crystal; symmetry; case; theory; remark; DOS near EF (about ±0.4 eV) [states/eV per atom]
TaNb2Mo9; Immm; -; DFT (LDA); -; 0.529
CuAl2-type Cr2B; -; Mo_Cr, 1 in 16; hybrid DFT (HSE06); -; 0.434
Ag4Zn2Al; Cmmm; neutral V_Ag (10-fold site), 28-atom cell; hybrid DFT (HSE06); doubtful; 0.247
WAl3; Pmm2; -; SCAN+rVV10; -; 0.312